{"compound": "HgAg5SbO6", "space_group": "P-31c", "method": "r²SCAN", "volume-specific absorption cross-section σ_abs/V of a small sphere in H₂O (400–700 nm) [μm²/μm³]": 6.7, "volume-specific absorption cross-section σ_abs/V of a small sphere in H₂O (700–1350 nm) [μm²/μm³]": 1.7}
{"compound": "Rh3Nb13", "space_group": "Amm2", "method": "r²SCAN", "volume-specific absorption cross-section σ_abs/V of a small sphere in H₂O (400–700 nm) [μm²/μm³]": 11, "volume-specific absorption cross-section σ_abs/V of a small sphere in H₂O (700–1350 nm) [μm²/μm³]": 2.9}
{"compound": "RhRuCaB2", "space_group": "I-4m2", "method": "r²SCAN", "volume-specific absorption cross-section σ_abs/V of a small sphere in H₂O (400–700 nm) [μm²/μm³]": 13, "volume-specific absorption cross-section σ_abs/V of a small sphere in H₂O (700–1350 nm) [μm²/μm³]": 7.2}
{"compound": "Zn6PtMg2", "space_group": "C2/m", "method": "r²SCAN", "volume-specific absorption cross-section σ_abs/V of a small sphere in H₂O (400–700 nm) [μm²/μm³]": 13, "volume-specific absorption cross-section σ_abs/V of a small sphere in H₂O (700–1350 nm) [μm²/μm³]": 3.2}
{"compound": "Pt5FeTi4", "space_group": "P4/mmm", "method": "r²SCAN", "volume-specific absorption cross-section σ_abs/V of a small sphere in H₂O (400–700 nm) [μm²/μm³]": 14, "volume-specific absorption cross-section σ_abs/V of a small sphere in H₂O (700–1350 nm) [μm²/μm³]": 5.8}
{"compound": "Au2RhSc3", "space_group": "P4/mmm", "method": "r²SCAN", "volume-specific absorption cross-section σ_abs/V of a small sphere in H₂O (400–700 nm) [μm²/μm³]": 26, "volume-specific absorption cross-section σ_abs/V of a small sphere in H₂O (700–1350 nm) [μm²/μm³]": 7.4}
{"compound": "CaY3Ag4", "space_group": "P4/mmm", "method": "r²SCAN", "volume-specific absorption cross-section σ_abs/V of a small sphere in H₂O (400–700 nm) [μm²/μm³]": 38, "volume-specific absorption cross-section σ_abs/V of a small sphere in H₂O (700–1350 nm) [μm²/μm³]": 6.4}
{"compound": "Sr2Rh3PdSn4", "space_group": "P-4m2", "method": "r²SCAN", "volume-specific absorption cross-section σ_abs/V of a small sphere in H₂O (400–700 nm) [μm²/μm³]": 32, "volume-specific absorption cross-section σ_abs/V of a small sphere in H₂O (700–1350 nm) [μm²/μm³]": 5.9}